r2SCAN run on YScAlInN4 (space group P2/m, no. 10), neutral V_{Sc} defect, cell size N_atoms = 32 finished: mean radial shift ⟨Δr⟩ of the defect's first neighbours (negative if inward) = 0.115 Å, largest host-atom relaxation distance = 0.140 Å
r2SCAN+SOC run on MgLaRu2Ge2 (magnesium lanthanum ruthenium germanide) (space group P4mm, no. 99), neutral Ge_{Ru} defect, cell size N_atoms = 24 finished: DOS near E_F (about ±0.4 eV) = 0.445 states/eV per atom
HSE06 run on SrCaPtCuAl4 (space group Pm, no. 6) finished: computed band gap E_g = 0.00 eV
PBEsol run on Ta2W3Mo4 (space group P-3m1), Fe substituting for Mo (next to 1 Mo, 3 Ta and 4 W), 1 in 16 finished: substitution energy = 0.94 eV
PBEsol run on Fe3Pt (space group Pm-3n), Au substituting for Pt, 1 in 8 finished: lattice parameter along the a axis = 4.662 Å, average of the 12 shortest interatomic distances from the doping site = 2.635 Å, relative change in volume per atom = 0.355 %
LDA run on Ni2SnSb (nickel tin antimonide) (space group Pmmn, no. 59), (100) facet, 11.9 Å slab finished: work function = 4.85 eV
r2SCAN run on Y3Sc2InN6 (yttrium scandium indium nitride) (space group P-3m1, no. 164), neutral V_{N} defect (next to 3 Sc and 3 Y), pure-element reservoirs, 48-atom supercell finished: energy of formation = 3.84 eV
PBEsol+SOC run on CsEuS2 (cesium europium sulfide) (space group R-3m, no. 166), (11-20) facet, 4.1 Å slab finished: largest on-site spin moment = 6.190 μ_B, highest atom-resolved orbital moment m_L in absolute value = 0.927 μ_B
SevenNet-l3i5 (machine-learned potential) run on LuPb2SbO6 (space group C2/m, no. 12), neutral O_{i} defect, pure-element reservoirs, 30-atom supercell (remark: doubtful: the cell's symmetry or starting geometry may have kept it from a lower structure) finished: energy of formation = 2.68 eV
r2SCAN run on Zr2Ta3Ge4 (zirconium tantalum germanide) (space group P2_1/c, no. 14), (010) facet, 13.9 Å slab finished: computed band gap E_g = 0.00 eV
r2SCANh run on Sr2MnS2F2 (space group P-4m2, no. 115), In_{Mn} defect, 1/4 substitution (remark: doubtful: the moment doesn't fit the electron count, so bands are partly filled on this k-mesh) finished: computed largest gap near E_F = 1.629 eV, computed E_LUMO − E_HOMO = 0.000 eV, total magnetic moment per cell = 4.5 μ_B, largest on-site spin moment = 4.393 μ_B
HSE06 run on CrSeI (space group P2_1/m, no. 11), free-standing 2D crystal, 1-layer (remark: doubtful: it includes the strain energy of another functional's geometry) finished: ΔE_f = -0.82 eV atom⁻¹